DFT results

1. Si, indium–vacancy complex (InSi–VSi), charge -1, spin 1, about D3d symmetry, nucleus: Si with 4 Si at 2.35 to 2.36 Å, 3.91 Å from the atom with the most spin, mean of 12 alike: PBEsol on HSE06 geometries net spin on the atom (in its Voronoi cell) 0.019 electrons